Computed values

crystal  case  theory  remark  Bader charge on C in the ground state [e]  final-state Bader charge of C, including the core-hole charge [e]  adsorbate Bader electron gain in the core-hole state (overstates charge transfer)
clean Co(0001)  C atom (in CH3; bonded to 3 H, and to 3 Co of the surface) of the adsorbed product of the step AlMe3 → AlMe2* + Me*, coverage 1.19 × 10¹⁴ cm⁻²  r²SCAN on r²SCAN+rVV10 geometries  the product may have lower forms  -0.40  -1.24  0.66